Calculated properties

The (11-20) surface of MgScAlO4 (R3m) (4.9 Å film) was studied in DFT-PBE, where its ionization potential equals 5.35 eV.
The (110) surface of In2PAs (I-42d) (4.2 Å film) was studied in PBE+D3(BJ), where its ionization potential equals 5.16 eV.
Within DFT-PBE, the (110) surface of MgCdS2 (P4/mmm) (8.0 Å film) is found to have an ionization potential of 4.69 eV.
Within DFT-PBE, a (0001)-oriented film of Lu2O3 (lutetium oxide) (about 12 Å thick) is found to have an ionization potential of 6.62 eV.
A sheet of Ge4STe3 was studied in DFT (LDA) (remark: doubtful), where its ionization potential equals 4.25 eV.
Within LAK, a (100)-oriented surface of rutile-type silica (6.3 Å film) is found to have an ionization potential of 9.19 eV. In the lab, SiO2 (amorphous) shows an ionisation energy of 9.4 eV.
A two-dimensional crystal of NbMoReS6 was studied in DFT-PBE, where its ionization potential equals 5.64 eV.
Phosphorus at a substitutional site (P_C) in a sheet of C (carbon) (1 in 32) was studied in DFT-PBE, where its ionization potential equals 4.40 eV.